With PBEsol on r2SCAN geometries, we obtain for an extra Ir atom in hydrogenated amorphous silicon carbonitride (SiCN:H) with 21% H (Fermi level at mid-gap) (remark: not checked against measurements; the glass is a bond-switching model; the guest binds to a flaw of the glass in some cells) a q of the most stable charge state of 1 e.
Calculations on an Cd atom inserted into amorphous Si3N4 (EF − E_VBM = Eg/2) with r2SCAN (remark: not checked against measurements; a learned potential made the glass; no lower charge was tried; the guest binds to a flaw of the glass in some cells) yield a q of the most stable charge state of 0.00 e.
Calculations on an In atom inserted into amorphous CaMgSi2O6 (EF − E_VBM = Eg/2) with r2SCAN+rVV10 on r2SCAN geometries (remark: not checked against measurements; a learned potential made the glass) yield a q of the most stable charge state of 1 e.
With r2SCAN, we obtain for an extra Ru atom in amorphous Ge2As3Se5 (Fermi level at mid-gap) (remark: not checked against measurements; a learned potential made the glass; the guest binds to a flaw of the glass in some cells) a q of the most stable charge state of 0.00 e.
With DD-PBE0 on r2SCAN geometries, we obtain for an extra Li atom in amorphous GeSe (Fermi level at mid-gap) (remark: not checked against measurements; a learned potential made the glass) a q of the most stable charge state of 1 e.
With HSE06 on r2SCAN geometries, we obtain for Sc substituting for Al at an a-type threading edge dislocation (TED) in aluminum nitride in P6_3mc, hexagonal (Burgers vector 1/3⟨11-20⟩, line along [0001], glide plane (1-100), core structure: 4 ring, one defect per 10.0 Å of line) (remark: not checked against measurements) a thermodynamically stable defect charge state at the core, midgap Fermi level of 0.00 e and an equilibrium charge state q in the bulk for EF = E_VBM + Eg/2 of 0.00 e.
Calculations on an extra Ir atom in amorphous SnO2 (Fermi level at mid-gap) with r2SCAN+rVV10 on r2SCAN geometries (remark: not checked against measurements; a learned potential made the glass; no lower charge was tried; the cell was lower at charge 0, +1, +2 and +3, which isn't counted; charge or spin leaves the guest in some cells) yield a q of the most stable charge state of -1 e.
Calculations on an Zn atom inserted into amorphous SrTiO3 (EF − E_VBM = Eg/2) with r2SCAN+rVV10 on r2SCAN geometries (remark: not checked against measurements; a learned potential made the glass) yield a q of the most stable charge state of 2 e.